First-principles data

formula	space group	system	functional	remark	result
Cu2HgSiS4	Pmn2_1	point defect N_S, 2a position with (x, y, z) = (0, 0.36, 0.09)	r²SCAN with HSE06 band edges	further charges may be stable	zero phonon line (electron capture at charge 0) 1.12 eV; relaxation energy (electron capture at charge 0) 0.21 eV; mean phonon energy (electron capture at charge 0) 37 meV; classical barrier to nonradiative capture (electron capture at charge 0) 0.98 eV; emission peak if radiative (electron capture at charge 0) 0.91 eV; emission width at 300 K (electron capture at charge 0) 0.27 eV
hexagonal antiperovskite Ba3SbN	P6_3/mmc	point defect N_i	r²SCAN+rVV10 with HSE06 band edges	-	zero phonon line (hole capture at charge -1) 0.83 eV; relaxation energy (hole capture at charge -1) 0.38 eV; mean phonon energy (hole capture at charge -1) 83 meV; classical barrier to nonradiative capture (hole capture at charge -1) 0.13 eV; emission peak if radiative (hole capture at charge -1) 0.45 eV; emission width at 300 K (hole capture at charge -1) 0.43 eV
Rb2GeS3	C2/m	point defect S_Ge	r²SCAN+rVV10 with HSE06 band edges	-	zero phonon line (hole capture at charge -1) 2.15 eV; relaxation energy (hole capture at charge -1) 1.07 eV; mean phonon energy (hole capture at charge -1) 18 meV; lower bound on the Huang Rhys factor (hole capture at charge -1) 59.1; classical barrier to nonradiative capture (hole capture at charge -1) 0.28 eV; emission peak if radiative (hole capture at charge -1) 1.09 eV
Ba2MgC6O6N6	R-3	point defect S_N	r²SCAN with HSE06 band edges	further charges may be stable	zero phonon line (hole capture at charge 0) 3.95 eV; relaxation energy (hole capture at charge 0) 0.71 eV; mean phonon energy (hole capture at charge 0) 106 meV; lower bound on the Huang Rhys factor (hole capture at charge 0) 6.7; classical barrier to nonradiative capture (hole capture at charge 0) 3.69 eV; emission peak if radiative (hole capture at charge 0) 3.24 eV
CsOH·3H2O	P21/c	H vacancy, site 4e at 0.35 0.66 0.41	r²SCAN+rVV10 with HSE06 band edges	-	zero phonon line (electron capture at charge 0) 4.63 eV; relaxation energy (electron capture at charge 0) 2.72 eV; mean phonon energy (electron capture at charge 0) 115 meV; classical barrier to nonradiative capture (electron capture at charge 0) 0.33 eV; emission peak if radiative (electron capture at charge 0) 1.91 eV; emission width at 300 K (electron capture at charge 0) 1.33 eV
Te2SO7	Pmn2_1	point defect C_O, 2a position with (x, y, z) = (0, 0.36, 0.78)	r²SCAN+rVV10 with HSE06 band edges	The perfect crystal gains by a distortion that a defect or a carrier set off in another calculation, so it is probably unstable at 0 K, and these numbers are for the undistorted form	zero phonon line (electron capture at charge 0) 2.27 eV; relaxation energy (electron capture at charge 0) 2.03 eV; mean phonon energy (electron capture at charge 0) 60 meV; classical barrier to nonradiative capture (electron capture at charge 0) 0.01 eV
KErO2	R-3m	point defect Er_i	r²SCAN with HSE06 band edges	further charges may be stable	zero phonon line (hole capture at charge +2) 4.24 eV; relaxation energy (hole capture at charge +2) 1.25 eV; mean phonon energy (hole capture at charge +2) 46 meV; lower bound on the Huang Rhys factor (hole capture at charge +2) 27.0; classical barrier to nonradiative capture (hole capture at charge +2) 1.80 eV; emission peak if radiative (hole capture at charge +2) 3.00 eV
Al7BN8	Cm	point defect Hf_Al, 4b position, fractional coordinates 0.34, 0.24, 0.17	HSE06	-	zero phonon line (hole capture at charge 0) 3.75 eV; relaxation energy (hole capture at charge 0) 1.09 eV; mean phonon energy (hole capture at charge 0) 82 meV; lower bound on the Huang Rhys factor (hole capture at charge 0) 13.3; classical barrier to nonradiative capture (hole capture at charge 0) 1.63 eV; emission peak if radiative (hole capture at charge 0) 2.66 eV